First-principles data

crystal & functional & valence band offset E_v(WS₂) − E_v(SrMg₂Sb₂) [eV] & conduction band offset E_c(WS₂) − E_c(SrMg₂Sb₂) [eV] \\
\hline
P63/mmc WS2(0001) on P-3m1 SrMg2Sb2(0001) & r²SCAN+rVV10 with HSE06 band edges & -1.21 & -1.00 \\